We ran rev-vdW-DF2//r²SCAN+rVV10 on the reaction O-H* + Ru(EtCp)2 → O-Ru(EtCp)* + EtCpH (Ru(EtCp)2 = bis(ethylcyclopentadienyl)ruthenium) at a full inhibitor layer of aniline (bound by aniline + OH* → C6H6N* + H2O; 4.2 per nm²), less one molecule per cell, on a-HfO2 (6.7 OH/nm²) (A = 1.19 nm² per cell) (remark: not checked against measurements; one patch of a glass that a learned potential made) and found that its E(adsorbed products) − E(separated reactants) is 0.95 eV and its reaction energy including product desorption, relative to the separated reactants is 1.68 eV.
We ran RPBE//rev-vdW-DF2 on the reaction PF* → F* + P* on Al/Co-terminated CoAl(110) (remark: not checked against measurements) and found that its reaction energy with each species adsorbed separately is -0.32 eV.
When the formation of Al(N(CH3)2)3Br* and TiBr3* from Al(N(CH3)2)3* and TiBr4* on the Al termination of Al3Ti(110) is calculated with r²SCAN+rVV10//rev-vdW-DF2 (remark: this method puts whole depositions too far uphill; may include the slab's own magnetism; the program warned about an electronic state), the reaction energy with each species adsorbed separately is 0.45 eV.
We ran RPBE//rev-vdW-DF2 on the reaction Mo(N(CH3)2)4(NH)* → Mo(N(CH3)2)4* + NH* on Mo/N-terminated β-Mo2N(001) (remark: this method puts whole depositions too far uphill) and found that its reaction energy with each species adsorbed separately is 0.20 eV.
When the reaction Mo(cht)(CO)3 → Mo(cht)(CO)2* + CO* (Mo(cht)(CO)3 = tricarbonyl(cycloheptatriene)molybdenum) at a full inhibitor layer of acetylacetone (enol) (bound by Hacac → C5H7O2* + ½ H2; 3.3 per nm²), less one molecule per cell, on bare Mo(110) surface (A = 1.54 nm² per cell) is calculated with optB88-vdW//r²SCAN+rVV10 (remark: not checked against measurements; a spectator ligand has slipped on or left its metal), the E(adsorbed products) − E(separated reactants) is -0.92 eV.
When CH3CH2CH(ads) → CH3CH2C(ads) + H(ads) on the Pt(111) surface is calculated with r²SCAN+rVV10//rev-vdW-DF2 (remark: not checked against measurements), the reaction energy with each species adsorbed separately is -0.95 eV.
We ran optB88-vdW//rev-vdW-DF2 on the elementary step CH3C(C)(CH3)NH2* + * → CH3C(C)CH3* + NH2* on Rh(111) (remark: not checked against measurements) and found that its reaction energy with each species adsorbed separately is -0.25 eV.
We ran optB88-vdW//rev-vdW-DF2 on the reaction Al(CH3CH(CH2)CH3)2* → Al(CH3CH(CH2)CH3)* + CH3CH(CH2)CH3* on Al-terminated RuAl(100) (remark: this method puts whole depositions too far uphill) and found that its reaction energy with each species adsorbed separately is 0.34 eV.
When the reaction Ru(tmm)(CO)3 → Ru(CO)3* + tmm* (Ru(tmm)(CO)3 = tricarbonyl(trimethylenemethane)ruthenium) at a full inhibitor layer of bis(dimethylamino)dimethylsilane (bound by SiMe2(NMe2)2 → SiC4H12N* + C2H6N*; 1.3 per nm²), less one molecule per cell, on bare C54-TiSi2(001) (1.57 nm² cell) is calculated with optB88-vdW//r²SCAN+rVV10 (remark: not checked against measurements; other bonds change too; the slab has a lower form), the E(adsorbed products) − E(separated reactants) is -3.12 eV.
When the reaction O-H* + Hf(NMe2)4 → O-Hf(NMe2)3* + HNMe2 (Hf(NMe2)4 = tetrakis(dimethylamido)hafnium) at a full inhibitor layer of trimethoxy(propyl)silane (bound by Si(nPr)(OMe)3 + H* → SiC5H13O2* + CH4O; 2.0 per nm²), less one molecule per cell, on a-TiO2 (4.1 OH/nm²) (A = 1.46 nm² per cell) is calculated with rev-vdW-DF2//r²SCAN+rVV10 (remark: not checked against measurements; one patch of a glass that a learned potential made), the E(adsorbed products) − E(separated reactants) is -2.00 eV and the reaction energy including product desorption, relative to the separated reactants is -1.55 eV.
When CH2C(O)CHCC(CC)CC(a) → CH2C(O)CHCC(C)CC(a) + C(a) on the ruthenium (10-11) surface is calculated with rev-vdW-DF2 (remark: not checked against measurements), the reaction energy with each species adsorbed separately is -0.70 eV.
When the reaction TaBr5* + SiH3* → TaBr4* + SiH3Br* on the Si-terminated TaSi2(10-12) surface is calculated with r²SCAN+rVV10//rev-vdW-DF2 (remark: this method puts whole depositions too far uphill), the reaction energy with each species adsorbed separately is 0.49 eV.
We ran RPBE//rev-vdW-DF2 on HCN* → CH* + N* on the Si-terminated (10-11) surface of hexagonal MoSi2 (remark: not checked against measurements) and found that its reaction energy with each species adsorbed separately is 0.04 eV.
When the reaction NiO(EtCp)* → Ni(EtCp)* + O* on Ni(111) is calculated with r²SCAN+rVV10//rev-vdW-DF2 (remark: this method puts whole depositions too far uphill), the reaction energy with each species adsorbed separately is 0.05 eV.
We ran rev-vdW-DF2 on the elementary step SiCl2(CH3)2* + * → SiCl2CH3* + CH3* on Ir(111) (remark: not checked against measurements) and found that its reaction energy with each species adsorbed separately is -1.07 eV.
We ran r²SCAN+rVV10 on the reaction Si-CH3 + HCl → Si-Cl + CH4 of one molecule with one Si-CH3 bond in organosilicate glass (SiCOH) with CH3/Si = 2/3 (Si27C18O45H54 model) (single typical site: bond length 1.84 Å, Si under attack with 3 O and 1 C neighbors, departing C with 3 H and 1 Si neighbors and angles to the bond of 111°, 111° and 111°) (remark: this method missed its lab check on reaction energies; the glass is a bond-switching model) and found that its reaction energy (relative to the gas-phase molecule and pristine glass, by-product in the gas phase, negative if exothermic) is -1.07 eV.
We ran RPBE//rev-vdW-DF2 on hydrogen abstraction from H2O2* by iPr-amd* yielding OOH* and HiPr-amd* on the (111) surface of copper (HiPr-amd: N,N'-diisopropylacetamidine, iPr-amd: N,N'-diisopropylacetamidinate) (remark: not checked against measurements) and found that its reaction energy with each species adsorbed separately is -0.31 eV.
We ran HSE06-D3(BJ)//r²SCAN+rVV10 with a CCSD(T) cluster correction on the etch step (*Si)GeF3 + F(g) → *Si• + GeF4(g) (F• breaking the last Ge-Si back bond, from the Ge side) on Si(111) terminated with one H per outermost Si atom (surface area of 1.15 nm² per cell) (remark: not checked against measurements) and found that its reaction energy at infinite separation of both reactants and products is -2.15 eV.
When the reaction SiH2Cl2* → SiH2Cl* + Cl* on Ni/Si-terminated NiSi(111) precovered with 1.9 acac per nm² (1.54 nm² cell, acac: acetylacetonate) is calculated with optB88-vdW//rev-vdW-DF2 (remark: not checked against measurements), the reaction energy with each species adsorbed separately is -1.07 eV.
When loss of one Br atom from adsorbed SiBr2CH3 to the surface, forming SiBrCH3* and Br*, on Si-terminated Mo3Si(110) is calculated with r²SCAN+rVV10//rev-vdW-DF2 (remark: not checked against measurements), the reaction energy with each species adsorbed separately is -0.04 eV.
When the reaction O-H* + SiH2Cl2 → O-SiH2Cl* + HCl (first ligand exchange) on hydroxylated wurtzite ZnO(0001) (5.6 bridging OH nm⁻²) (A = 1.08 nm² per surface cell) is calculated with rev-vdW-DF2//r²SCAN+rVV10 (remark: not checked against measurements; other bonds change too; the polar slab has an unscreened field), the E_rxn (separated products vs. separated reactants) is -0.46 eV.
When hydrogen transfer to the surface (AlH(CH3)2* → Al(CH3)2* + H*) on θ-CuAl2(001) with Al termination and an initial Cu adatom density of 21.9 nm⁻² (in-plane cell area 1.46 nm²) is calculated with rev-vdW-DF2 (remark: this method puts whole depositions too far uphill; the surface itself rearranges; the layer rearranges into a lower form than its reference; it may split as it lands; an adsorbed state may be short-lived; the layer has a lower arrangement that the search missed; the layer is metastable; the products may have a lower form, or attract), the reaction energy with each species adsorbed separately is 0.88 eV.
We ran optB88-vdW//rev-vdW-DF2 on cyclo[CH2CH2CH2CH2CH2]* → cyclo[CH2CH2CH2CH2CH]* + H* on Al/Sc-terminated Al3Sc(111) (remark: not checked against measurements) and found that its reaction energy with each species adsorbed separately is 0.13 eV.
When the reaction O-H* + Ru(EtCp)2 → O-Ru(EtCp)* + EtCpH (Ru(EtCp)2 = bis(ethylcyclopentadienyl)ruthenium) at a full inhibitor layer of (dimethylamino)trimethylsilane (bound by SiMe3(NMe2) + H* → SiC3H9* + C2H7N; 2.0 per nm²), less one molecule per cell, on β-Si3N4(0001) with 6.0 OH and 6.0 NH per nm² (1.50 nm² cell) is calculated with rev-vdW-DF2//r²SCAN+rVV10 (remark: not checked against measurements; the slab has a lower form), the E(adsorbed products) − E(separated reactants) is 0.15 eV and the reaction energy including product desorption, relative to the separated reactants is 1.72 eV.
When the reaction [C3H8Si]H* + RuO4 → [C3H8Si]ORuO2(OH)* at a full inhibitor layer of (dimethylamino)trimethylsilane (bound by SiMe3(NMe2) + H* → SiC3H9* + C2H7N; 2.8 per nm²) on amorphous SiO2 with 4.1 OH per nm² (1.45 nm² cell) is calculated with r²SCAN+rVV10 (remark: not checked against measurements; one patch of a glass that a learned potential made; the slab has a lower form), the E(adsorbed products) − E(separated reactants) is -0.78 eV.
We ran RPBE//rev-vdW-DF2 on the elementary step Ta(CH3O)3(NH3)* → Ta(CH3O)3(NH2)* + H* on the N-terminated (10-11) surface of ε-phase TaN (remark: this method puts whole depositions too far uphill) and found that its reaction energy with each species adsorbed separately is -1.89 eV.
When the reaction CH3NCH2* → CH3NCH* + H* on Ru/Si-terminated CsCl-type RuSi(110) is calculated with RPBE//rev-vdW-DF2 (remark: not checked against measurements), the reaction energy with each species adsorbed separately is 0.00 eV.
We ran RPBE//rev-vdW-DF2 on the surface reaction Al(CH3)2Cl_ads → Al(CH3)2_ads + Cl_ads on NiAl(110), Al/Ni termination (remark: this method puts whole depositions too far uphill) and found that its reaction energy with each species adsorbed separately is 0.25 eV.
We ran r²SCAN+rVV10 on the reaction O-H* + Hf(NMe2)4 → O-Hf(NMe2)3* + HNMe2 (Hf(NMe2)4 = tetrakis(dimethylamido)hafnium) at a full inhibitor layer of butanethiol (bound by BuSH + OH* → C4H9S* + H2O; 3.0 per nm²), less one molecule per cell, on hydroxylated monoclinic ZrO2 (-111) surface with a bridging OH density of 4.5 nm⁻² (A = 1.33 nm² per cell) (remark: not checked against measurements; the separated products may be too high) and found that its reaction energy including product desorption, relative to the separated reactants is -0.88 eV.
When the surface step CoCl2* + SiH3* → CoCl* + SiH3Cl* on the Co/Si-terminated (100) face of CoSi is calculated with optB88-vdW//rev-vdW-DF2 (remark: this method puts whole depositions too far uphill), the reaction energy with each species adsorbed separately is 0.41 eV.
We ran RPBE//rev-vdW-DF2 on CH2OH* → CH2* + OH* on Si-terminated CoSi2(111) (remark: not checked against measurements) and found that its reaction energy with each species adsorbed separately is -0.93 eV.
When the reaction Pt(acac)2* + H* → Pt(acac)* + Hacac* on Si-terminated PtSi(011) (axes b < a < c) (Hacac: acetylacetone (enol), acac: acetylacetonate) is calculated with rev-vdW-DF2 (remark: this method puts whole depositions too far uphill), the reaction energy with each species adsorbed separately is -2.72 eV.